Simulation summary

Ac2AlVO6 in C2/m, No. 12
functional: r2SCAN+U
mh at 2° to the (100) plane normal: 9.3 m_e
hole effective mass at 2 degrees from the crystallographic c direction: 13 m_e
hole effective mass along the b axis: 14 m_e

TlLu(SeO4)2 in P-3m1, No. 164
functional: HSE06
computed VBM–CBM gap: 5.58 eV